Calculations on rhombohedral BaGeF6 (barium hexafluorogermanate) (space group R-3, #148) with PET-MAD-S 1.6 (machine-learned potential) yield a C44 of 16.29 GPa, a Hill-averaged Poisson ratio of 0.330, a polycrystalline longitudinal sound velocity of 2.636 km s⁻¹, a polycrystalline transverse sound velocity of 1.328 km s⁻¹ and an elastic-constant Debye temperature T_D of 179.8 K.
With PBEsol, we obtain for half-Heusler MgPtSb (+1% equibiaxial strain in (110)) a calculated band-gap energy of 0.00 eV.
With AM05, we obtain for cubic Y3InO (space group Pm-3m, #221) a density of states within about 0.4 eV of the Fermi energy of 0.607 states/eV per atom.
With PBEsol+D3(BJ), we obtain for monoclinic Zn5HgO6 (space group C2/m, #12) a cell volume per atom of 10.3 Å^3/atom.
Calculations on tetragonal NbCoGa2 (space group P4/mmm, #123) (same cell size and shape as VCoGa2) with HSE06 yield a lowest optical phonon frequency at Γ (imaginary shown as negative) of 147.6 cm⁻¹.
Calculations on trigonal Pt3TeSSe4 (space group P3m1, #156) with r2SCAN+D3(BJ) yield a cell length a of 3.754 Å, a c-axis length of 15.61 Å, a crystallographic density D_x of 9.248 g/cm^3, a mean nearest-neighbour distance of 2.519 Å, a d_min(S–first shell) of 2.473 Å and a longest S–neighbour distance in the first coordination sphere of 2.473 Å.
Calculations on cubic Sc3FeO (space group Pm-3m, #221) (-1% equibiaxial strain in (111)) with PET-OMat-S (machine-learned potential) yield a cell volume per atom of 17.2 Å^3/atom.
With HSE06, we obtain for tetragonal FrTl2NbS4 (space group I-42m, #121) (uniaxially strained by +1.6% along [110]) a calculated minimum direct band gap of 3.322 eV.